Calculated properties

We ran PBEsol on GaAl2Sb2As in Cm and found that its mean distance between the antimony site and the 4 closest atoms is 2.636 Å. When Mg2Sb2O7 in C2/m is calculated with r²SCAN, the mean distance between the antimony site and the 4 closest atoms is 1.895 Å. When Cd2Sb2O7 in C2/m is calculated with PBE, the mean distance between the antimony site and the 4 closest atoms is 1.928 Å. We ran r²SCAN on In4AlSbAs4 in Cm and found that its mean distance between the antimony site and the 4 closest atoms is 2.739 Å. When In2Sb2AlP5 in Cm is calculated with PBEsol, the mean distance between the antimony site and the 4 closest atoms is 2.558 Å. When Ga4Al4N7Sb in Cm is calculated with PBEsol, the mean distance between the antimony site and the 4 closest atoms is 2.483 Å. We ran PBE on Ga5AlSb6 in Cm and found that its mean distance between the antimony site and the 4 closest atoms is 2.693 Å. When Ga5SbP4As2 in Cm is calculated with PBEsol, the mean distance between the antimony site and the 4 closest atoms is 2.710 Å.